Simulation summary

Q: What does r²SCAN molecular dynamics give for the recoil ejection of Al from the surface of initially bare Al(100), then modified (added F: 12.6 per nm²) (kick along the outward normal to the Al atom, which has 6 Al-F and 2 Al-Al bonds to the surface and lies 1.16 Å below the highest atom, 1.27 nm² cell at 0 K, one trajectory after a recoil of 13.11 eV)?
A: The force pulling the Al back (at 62.16 fs) is 1.22 eV/Å, the force pulling the Al back (at 73.31 fs) is 1.50 eV/Å, the force pulling the Al back (at 89.49 fs) is 1.07 eV/Å, the force pulling the Al back (at 108.47 fs) is 0.43 eV/Å and the force pulling the Al back (at 131.36 fs) is 0.37 eV/Å.